DFT results

r2SCAN gives MgIn2N2 (R-3m) a mean atomic volume of 14.5 Å3/atom.
r²SCAN+rVV10 predicts that Cd2Sb3I (C2/c) has a mean atomic volume of 32.9 Å3/atom.
r²SCAN+rVV10 predicts that Ga$_4$Sb$_3$As (P3m1, #156) has a volumetric mass density of 5.53 g/cm3, an E$_{compound}$ − E$_{competing}$ phases of 40 meV/atom, a cohesive energy E$_c$ of 3.16 eV atom⁻¹ and a N(E$_F$) of 0.03 per eV per atom.
r2SCAN predicts that the (110) surface of LiRuAl2 (Fm-3m) has a work function φ of 4.26 eV.
r2SCAN gives the point defect Vac$_{O}^{0}$ in VBeLi$_5$SiO$_8$ (P-42m, #111) (O-rich) a defect formation energy of 5.71 eV.
HSE06 predicts that the magnesium zinc oxide Mg$_4$Zn$_3$O$_7$ (I4/mmm, #139) has a calculated smallest direct band-gap energy E$_g$,dir of 4.85 eV.
r2SCAN gives the niobium sulfide Nb$_3$S$_5$ (P4$_2$/n, #86) a calculated VBM–CBM gap of 0.00 eV.
r2SCAN predicts that PbZn6In8Se20 (I-4) has a mean atomic volume of 27.2 Å3/atom.